Calculated properties

Crystal	Symmetry	System	Theory	Result
Ge3Si2	R3m	-1.6% biaxial strain in the (0001) plane	Tersoff (force field)	energy relative to the unstrained cell 6.976 meV/atom; mean in-plane stress, positive in tension -3.313 GPa
CuAlCl4	P-42c	+1% uniaxial strain along [001], other dimensions held	DFT-PBEsol	energy relative to the unstrained cell 0.091 meV/atom; uniaxial stress, positive in tension 0.274 GPa
trigonal Te	P3221	-0.8% uniaxial strain along [11-20]	DFT-PBEsol	energy relative to the unstrained cell 0.323 meV/atom; uniaxial stress, positive in tension -0.276 GPa
AlAs4Ga2In	R3m	-2% uniaxial strain along [0001]	DFT-PBE	energy relative to the unstrained cell 3.581 meV/atom; uniaxial stress, positive in tension -2.237 GPa
N3TaTiW	Cm	-0.5% uniaxial strain along [010]	DFT-PBE	energy relative to the unstrained cell 0.521 meV/atom; uniaxial stress, positive in tension -2.753 GPa
Os (osmium)	P6_3/mmc	+2.25% biaxial strain in the (0001) plane	PET-OMat-S (machine-learned potential)	energy relative to the unstrained cell 31.94 meV/atom; mean in-plane stress, positive in tension 15.08 GPa
SrHF (strontium hydride fluoride)	F-43m	+1.5% biaxial strain in the (001) plane, other dimensions held	LAK	energy relative to the unstrained cell 2.470 meV/atom; mean in-plane stress, positive in tension 1.920 GPa
CoCr2FeO6	R3	+0.5% biaxial strain in the (11-20) plane	SevenNet-0 (machine-learned potential)	energy relative to the unstrained cell 0.343 meV/atom; mean in-plane stress, positive in tension 1.037 GPa
α-germanium nitride	-	-2% biaxial strain in the (10-10) plane	DFT-PBEsol	energy relative to the unstrained cell 10.53 meV/atom; mean in-plane stress, positive in tension -6.827 GPa
MoO6Te	-	2D slab, +3% biaxial strain in its plane	DFT-PBEsol	energy relative to the unstrained cell 13.50 meV/atom; mean in-plane stress, positive in tension 3.981 N/m; density of states within about 0.2 eV of the Fermi level 0.158 states/eV per atom
BrINbO	-	2D slab, +3% biaxial strain in its plane	MACE-MPA-0+D3(BJ) (machine-learned potential)	energy relative to the unstrained cell 17.95 meV/atom; mean in-plane stress, positive in tension 2.540 N/m
GeMoSi7W3	Amm2	-1.5% biaxial strain in the (010) plane	PET-OMat-S (machine-learned potential)	energy relative to the unstrained cell 8.918 meV/atom; mean in-plane stress, positive in tension -7.013 GPa